r2SCAN run on SrZn2P2 (strontium zinc phosphide) in No. 139, Cu replacing Zn, 1/10 substitution finished: substitution energy = 0.6 eV
r²SCAN+SOC run on Ti3AgAl4 in P2/m finished: formation energy = -0.3 eV/atom
LDA run on ScMnAsO in No. 129, neutral vacancy on the Mn sublattice, 32-atom supercell, elemental reference states (remark: doubtful: it includes the strain energy of another functional's geometry) finished: formation energy = 1.0 eV
HSE06 run on Pt-Au compound PtAu2 in No. 139, neutral vacancy on the Pt sublattice, calculated in a cell of 27 atoms finished: density of states within about 0.4 eV of the Fermi level = 0.329 states/eV per atom
LDA run on Mo3Se3I in No. 148, neutral vacancy on the Mo sublattice, calculated in a cell of 28 atoms finished: density of states within about 0.4 eV of the Fermi level = 0.460 states/eV per atom
BEEF-vdW run on BaScCuTe3 in Cmcm, neutral Sc interstitial, 36-atom cell (remark: doubtful: the moment doesn't fit the electron count, so bands are partly filled on this k-mesh) finished: net spin moment of the cell = 1.596 μB, largest spin moment on one atom = 0.502 μB
SevenNet-0 (machine-learned potential) run on TeSO4 in No. 46 finished: formation energy = -1.1 eV/atom
MACE-MPA-0 (machine-learned potential) run on NaAgGa2Te4 (sodium silver gallium telluride) in No. 82 finished: bulk modulus = 28 GPa
PBEsol run on Y3GaS6 (yttrium gallium sulfide) in No. 36 (remark: doubtful) finished: mean electron effective mass = 0.57 m_e
mTASK run on RbIn4I5 (rubidium indium iodide), (100) slab, ~11 Å thick ({310} of the parent cubic lattice), outermost In replaced by Au finished: electron affinity = 2.3 eV
BEEF-vdW run on Cs2HgClBr3 in Immm (remark: doubtful: it includes the strain energy of another functional's geometry) finished: formation energy = -1.4 eV/atom
PBEsol run on La3NdS4F4 in No. 107 finished: net magnetic moment = 0.2 μB/atom